{"compound": "amorphous In-Ga-Zn-O (In:Ga:Zn = 2:3:1)", "system": "O atom (bonded to 3 In; 2.91 Å from the defect) at interstitial H (charge +1; as a hydroxyl; nearest metals Ga at 2.5 Å, In at 2.7 Å, In at 2.9 Å, Zn at 3.1 Å and Ga at 3.1 Å)", "method": "DFT-r2SCAN", "remark": "such values missed their lab check; a learned potential made the glass", "¹⁷O QCC (C_Q) [MHz]": 4.75, "asymmetry parameter of the nuclear quadrupole interaction": 0.36}
{"compound": "amorphous In-Ga-Zn-O (In:Ga:Zn = 1:2:1)", "system": "O atom (bonded to 1 In and 2 Ga; 3.68 Å from the defect) at an O vacancy holding one H (charge +1; as H on metal; the missing O was bonded to 1 In and 2 Ga; nearest metals Ga at 1.8 Å, Ga at 2.2 Å, In at 3.3 Å, In at 3.4 Å and Ga at 3.5 Å)", "method": "HSE06 on r2SCAN geometries", "remark": "such values missed their lab check; a learned potential made the glass", "¹⁷O QCC (C_Q) [MHz]": 5.64}
{"compound": "amorphous In-Ga-Zn-O (In:Ga:Zn = 3:2:1)", "system": "O atom (bonded to 3 In and 1 Ga; 2.31 Å from the defect) at interstitial H (charge +1; as a hydroxyl; nearest metals Ga at 2.4 Å, In at 2.5 Å, In at 2.8 Å, In at 2.9 Å and In at 3.0 Å)", "method": "LAK on r2SCAN geometries", "remark": "such values missed their lab check; a learned potential made the glass", "¹⁷O QCC (C_Q) [MHz]": 4.05}
{"compound": "In-Zn-O in the amorphous phase (In:Zn at. ratio 2:1)", "system": "O atom (bonded to 4 In; 2.85 Å from the defect) at an O vacancy holding two H (charge 0; as two H on metals; the missing O was bonded to 3 In and 1 Zn; nearest metals In at 2.0 Å, In at 2.1 Å, In at 2.4 Å, Zn at 2.7 Å and In at 3.3 Å)", "method": "HSE06 on r2SCAN geometries", "remark": "such values missed their lab check; a learned potential made the glass", "¹⁷O QCC (C_Q) [MHz]": 3.82}
{"compound": "amorphous In-Ga-Zn-O (In:Ga:Zn = 1:3:6)", "system": "O atom (bonded to 2 Ga and 2 Zn; 3.26 Å from the defect) at interstitial H (charge +1; as a hydroxyl; nearest metals Zn at 2.3 Å, Ga at 2.5 Å, Ga at 2.6 Å, Zn at 2.7 Å and Ga at 3.1 Å)", "method": "LAK on r2SCAN geometries", "remark": "such values missed their lab check; a learned potential made the glass", "¹⁷O QCC (C_Q) [MHz]": -3.77}
{"compound": "In-Zn-O in the amorphous phase (In:Zn at. ratio 1:3)", "system": "O atom (bonded to 2 In and 2 Zn; 2.93 Å from the defect) at an O vacancy holding two H (charge 0; as two H on metals; the missing O was bonded to 1 In and 3 Zn; nearest metals In at 2.0 Å, Zn at 2.1 Å, Zn at 2.1 Å, Zn at 2.3 Å and In at 3.3 Å)", "method": "DFT-r2SCAN", "remark": "such values missed their lab check; a learned potential made the glass", "¹⁷O QCC (C_Q) [MHz]": -2.76, "asymmetry parameter of the nuclear quadrupole interaction": 0.28}
{"compound": "amorphous Ga2O3 (a-Ga2O3)", "system": "O atom (bonded to 3 Ga; 3.69 Å from the defect) at interstitial H (charge -1; as a hydroxyl; nearest metals Ga at 2.5 Å, Ga at 2.5 Å, Ga at 2.7 Å, Ga at 2.9 Å and Ga at 3.1 Å)", "method": "LAK on r2SCAN geometries", "remark": "such values missed their lab check; a learned potential made the glass; metals trap two of the electrons", "¹⁷O QCC (C_Q) [MHz]": 5.23}
{"compound": "amorphous In-Ga-Zn-O (In:Ga:Zn = 1:1:2)", "system": "O atom (bonded to 2 In and 2 Zn; 3.84 Å from the defect) at an O vacancy (charge 0; the missing O was bonded to 1 In, 1 Ga and 2 Zn; nearest metals Zn at 1.8 Å, In at 1.9 Å, Zn at 1.9 Å, Ga at 2.5 Å and Zn at 3.4 Å)", "method": "DFT-r2SCAN", "remark": "such values missed their lab check; a learned potential made the glass", "¹⁷O QCC (C_Q) [MHz]": -1.21, "asymmetry parameter of the nuclear quadrupole interaction": 0.80}
{"compound": "In-Zn-O in the amorphous phase (In:Zn at. ratio 1:2)", "system": "O atom (bonded to 1 In and 3 Zn; 3.46 Å from the defect) at interstitial H (charge +1; as a hydroxyl; nearest metals Zn at 2.4 Å, Zn at 2.5 Å, In at 2.7 Å, In at 2.7 Å and Zn at 3.0 Å)", "method": "DFT-r2SCAN", "remark": "such values missed their lab check; a learned potential made the glass", "¹⁷O QCC (C_Q) [MHz]": -1.77, "asymmetry parameter of the nuclear quadrupole interaction": 0.19}
{"compound": "amorphous In-Ga-Zn-O (In:Ga:Zn = 3:1:1)", "system": "O atom (bonded to 2 In and 1 Ga at 1.83 to 2.25 Å), defect-free, quenched sample 5", "method": "r2SCAN with semicore states", "remark": "such values missed their lab check; a learned potential made the glass", "¹⁷O QCC (C_Q) [MHz]": -5.44}
{"compound": "Ga-Zn-O in the amorphous phase (Ga:Zn at. ratio 5:1)", "system": "O atom (bonded to 3 Ga; 2.62 Å from the defect) (the higher in coupling of 2 such) at interstitial H (charge -1; as H on metal; nearest metals Ga at 1.6 Å, Ga at 2.6 Å, Ga at 2.7 Å, Ga at 2.8 Å and Zn at 2.9 Å)", "method": "DFT-r2SCAN", "remark": "such values missed their lab check; a learned potential made the glass; usually not the lowest form at this charge", "¹⁷O QCC (C_Q) [MHz]": 5.05, "asymmetry parameter of the nuclear quadrupole interaction": 0.18}
{"compound": "amorphous In-Ga-Zn oxide (In:Ga:Zn = 10:1:1)", "system": "O atom (bonded to 4 In; 2.77 Å from the defect) at an O vacancy with one H 2.7 Å away (charge -1; as H on metal; the missing O was bonded to 3 In; the metals nearest to the vacant site are Ga at 1.6 Å, In at 2.1 Å, In at 2.1 Å, In at 2.2 Å and In at 3.9 Å)", "method": "LAK on r2SCAN geometries", "remark": "such values missed their lab check; a learned potential made the glass; it may ionize in a larger cell; metals trap two of the electrons, and in HSE06 such forms are almost never as stable as charge +1", "¹⁷O QCC (C_Q) [MHz]": 1.86}
{"compound": "amorphous InGaZnO4 generated with a cooling rate of 3 K/ps", "system": "O atom (bonded to 3 In and 1 Ga; 2.26 Å from the defect) at interstitial H (charge -1; as a hydroxyl; nearest metals Zn at 2.5 Å, In at 2.6 Å, In at 2.7 Å, In at 2.7 Å and In at 2.7 Å)", "method": "LAK on r2SCAN geometries", "remark": "such values missed their lab check; a learned potential made the glass; metals trap two of the electrons, and in HSE06 such forms are almost never as stable as charge +1; includes a lasting rearrangement of the glass", "¹⁷O QCC (C_Q) [MHz]": -3.67}
{"compound": "Ga-Zn-O in the amorphous phase (Ga:Zn at. ratio 1:5)", "system": "O atom (bonded to 1 Ga and 2 Zn at 1.87 to 1.95 Å), defect-free, quenched sample 7", "method": "LAK on r2SCAN geometries", "remark": "such values missed their lab check; a learned potential made the glass", "¹⁷O QCC (C_Q) [MHz]": 4.32}
{"compound": "amorphous In-Ga-Zn-O (In:Ga:Zn = 5:1:6)", "system": "O atom (bonded to 1 In and 3 Zn; 3.33 Å from the defect) at an O vacancy with one H 3.3 Å away (charge -1; as H on metal; the missing O was bonded to 2 In and 2 Zn; the metals nearest to the vacant site are In at 1.6 Å, Zn at 1.8 Å, Zn at 2.0 Å, Zn at 2.3 Å and Zn at 3.6 Å)", "method": "LAK on r2SCAN geometries", "remark": "such values missed their lab check; a learned potential made the glass; it may ionize in a larger cell; metals trap two of the electrons, and in HSE06 such forms are almost never as stable as charge +1", "¹⁷O QCC (C_Q) [MHz]": -2.49}
{"compound": "In-Ga-O in the amorphous phase (In:Ga at. ratio 1:2)", "system": "O atom (neighbours Ga at 1.91 Å (which has 4 O), Ga at 1.92 Å (4 O), In at 2.26 Å (5 O); 1.64 Å from the defect) at an O vacancy (charge +2; the missing O was bonded to 3 Ga; nearest metals Ga at 1.9 Å, Ga at 2.1 Å, Ga at 2.4 Å, Ga at 3.1 Å and In at 3.3 Å)", "method": "DFT-r2SCAN", "remark": "such values missed their lab check; a learned potential made the glass; the sign means little, as η is near 1", "¹⁷O QCC (C_Q) [MHz]": 4.70, "asymmetry parameter of the nuclear quadrupole interaction": 0.93}
{"compound": "amorphous In-Ga-Zn oxide (In:Ga:Zn = 2:1:3)", "system": "O atom (bonded to 2 In and 1 Zn; 3.24 Å from the defect) at interstitial H (charge -1; as H on metal; nearest metals Zn at 1.7 Å, In at 1.8 Å, Zn at 2.7 Å, Zn at 2.8 Å and Zn at 3.0 Å)", "method": "HSE06 on r2SCAN geometries", "remark": "such values missed their lab check; a learned potential made the glass; usually not the lowest form at this charge; includes a lasting rearrangement of the glass", "¹⁷O QCC (C_Q) [MHz]": 4.70}
{"compound": "In-Zn-O in the amorphous phase (In:Zn at. ratio 1:5)", "system": "O atom (bonded to 1 In and 3 Zn; 3.00 Å from the defect) at interstitial H (charge -1; as H on metal; nearest metals Zn at 1.6 Å, Zn at 1.6 Å, Zn at 2.6 Å, Zn at 2.7 Å and Zn at 2.9 Å)", "method": "DFT-r2SCAN", "remark": "such values missed their lab check; a learned potential made the glass; the structure isn't a minimum in HSE06; usually not the lowest form at this charge; includes a lasting rearrangement of the glass; the sign means little, as η is near 1", "¹⁷O QCC (C_Q) [MHz]": -0.83, "asymmetry parameter of the nuclear quadrupole interaction": 0.94}
{"compound": "Ga-Zn-O in the amorphous phase (Ga:Zn at. ratio 2:1)", "system": "O atom (bonded to 2 Ga and 1 Zn; 2.98 Å from the defect) at an O vacancy holding one H (charge +1; as H on metal; the missing O was bonded to 2 Ga and 1 Zn; nearest metals Ga at 1.6 Å, Zn at 2.4 Å, Ga at 2.4 Å, Ga at 3.1 Å and Ga at 3.1 Å)", "method": "LAK on r2SCAN geometries", "remark": "such values missed their lab check; a learned potential made the glass", "¹⁷O QCC (C_Q) [MHz]": 4.45}
{"compound": "In-Zn-O in the amorphous phase (In:Zn at. ratio 5:1)", "system": "O atom (bonded to 4 In at 2.10 to 2.39 Å), defect-free, quenched sample 6", "method": "LAK on r2SCAN geometries", "remark": "such values missed their lab check; a learned potential made the glass", "¹⁷O QCC (C_Q) [MHz]": -4.10}
{"compound": "amorphous In-Ga oxide (In:Ga = 1:1)", "system": "O atom (bonded to 4 In; 2.47 Å from the defect) at an O vacancy (charge +2; the missing O was bonded to 3 In and 1 Ga; nearest metals In at 2.1 Å, Ga at 2.2 Å, In at 2.3 Å, In at 2.6 Å and Ga at 3.4 Å)", "method": "LAK on r2SCAN geometries", "remark": "such values missed their lab check; a learned potential made the glass", "¹⁷O QCC (C_Q) [MHz]": 3.18}
{"compound": "amorphous In-Ga-Zn-O (In:Ga:Zn = 4:1:1)", "system": "O atom (bonded to 2 In and 1 Ga at 1.79 to 2.14 Å), defect-free, quenched sample 6", "method": "r2SCAN with semicore states", "remark": "such values missed their lab check; a learned potential made the glass", "¹⁷O QCC (C_Q) [MHz]": 5.28}
{"compound": "Ga-Zn-O in the amorphous phase (Ga:Zn at. ratio 1:1)", "system": "O atom (bonded to 2 Ga and 1 Zn at 1.83 to 1.93 Å), defect-free, quenched sample 6", "method": "LAK on r2SCAN geometries", "remark": "such values missed their lab check; a learned potential made the glass", "¹⁷O QCC (C_Q) [MHz]": 3.87}
{"compound": "In-Ga-O in the amorphous phase (In:Ga at. ratio 1:5)", "system": "O atom (bonded to 3 Ga; 2.88 Å from the defect) at an O vacancy with two H 4.0 and 5.8 Å away (charge +2; as one H on metal and a hydroxyl; the missing O was bonded to 3 Ga; the metals nearest to the vacant site are Ga at 2.1 Å, Ga at 2.2 Å, Ga at 2.6 Å, Ga at 2.8 Å and Ga at 3.0 Å)", "method": "LAK on r2SCAN geometries", "remark": "such values missed their lab check; a learned potential made the glass; includes a lasting rearrangement of the glass", "¹⁷O QCC (C_Q) [MHz]": 6.38}